DFT results

TASK run on AuSrP(100) surface (space group I-4m2, no. 119), 8.6-Å-thick slab finished: E_vac − EF = 2.14 eV